Computed values

With DFT-PBEsol, we obtain for Nb$_{3}$Fe$_{2}$Cu (space group P4/mmm) a density of states within about 0.2 eV of the Fermi energy of 0.964 states/eV per atom, a spin polarization near the Fermi level of 33.61 % and a maximum local spin moment of 1.148 μB. Calculations on CaIn$_{2}$Te$_{4}$ (space group I422) with DFT-r2SCAN yield a m$_{e}$* of 0.23 m_0. Calculations on CrAl (space group P4/nmm) with MACE-MPA-0 (machine-learned potential) yield a VRH shear modulus G of 75.39 GPa, an E$_{Hill}$ of 191.1 GPa, a stiffness matrix element C11 of 256.0 GPa, a stiffness matrix element C12 of 94.12 GPa, a stiffness matrix element C13 of 95.12 GPa and a stiffness matrix element C33 of 172.8 GPa. Calculations on TaNbC$_{2}$ (space group Cm) with DFT-r2SCAN yield a calculated band gap of 0.00 eV. With rVV10, we obtain for NbZrSTe$_{3}$ (space group P3m1) a formation energy from the elements of -0.73 eV atom⁻¹. Calculations on Ti$_{2}$Pt$_{2}$S$_{6}$TeSe (space group P1) with PBEsol+DMFT yield a maximum PM-phase persistent d-shell moment of 0.048 μB and a largest equal-time local magnetic moment of any d shell of 1.477 μB. Calculations on Na3Cu3As2Se2S6 (space group P1) with DFT-HSE06 yield a calculated direct band gap of 1.859 eV. Calculations on FePt$_{6}$In (space group P4/mmm) with BEEF-vdW yield a cell volume per atom of 16.1 A^3/atom. Calculations on CrWN2 (space group Cm) (-1.5% biaxial strain in the (001) plane) with DFT-HSE06 yield a net magnetic moment μ of 0.00 μB per atom. With vdW-DF-cx, we obtain for CrIr$_{2}$Zn (space group P4/mmm) a density of states within about 0.2 eV of the Fermi energy of 0.669 states/eV per atom and an average band velocity magnitude at E$_{F}$ of 4.957 10⁵ m/s. With r2SCAN+D3(BJ), we obtain for NbRe$_{2}$S$_{2}$Se$_{4}$ (space group P3m1) a density of states within about 0.2 eV of the Fermi energy of 0.810 states/eV per atom. Calculations on manganese tetraboride (space group Pnnm) (+1.5% uniaxial strain along [001]) with DFT-r2SCAN yield a net magnetic moment μ of 0.14 μB per atom. Calculations on TaNbW$_{2}$Co$_{8}$ (space group P3m1) (-3% uniaxial strain along [1-100]) with WC yield a calculated band gap of 0.00 eV. With MACE-MPA-0 (machine-learned potential), we obtain for Pb$_{2}$Sn$_{2}$ZnS$_{5}$ (space group R3m) (remark: doubtful: it relaxed to a cell whose proportions differ from the given one's by over 8%; without LO-TO splitting) a highest optical phonon frequency at Γ of 256 cm^-1. Calculations on orthorhombic perovskite calcium titanium trioxide with DD-r2SCANH yield a calculated direct band gap of 4.372 eV. Experimentally, CaTiO3 (Pnma) has a smallest direct gap of 3.5 eV (orthorhombic perovskite, Gamma-Gamma, approximate). Calculations on Zn$_{6}$STe$_{5}$ (space group P3m1) (-1.5% biaxial strain in the (10-10) plane) with PET-OMat-S (machine-learned potential) yield an energy relative to the unstrained structure of 3.265 meV atom⁻¹ and a mean in-plane stress σ$_{∥}$ (positive = tensile) of -1.276 GPa.